{"compound": "[AuI(H2O)] in aqueous solution", "system": "linear, singlet", "method": "B3LYP-D4/C-PCM with no outer waters", "interatomic distance between bonded gold and iodine atoms [Å]": 2.568, "Au–OH2 bond length [Å]": 2.159}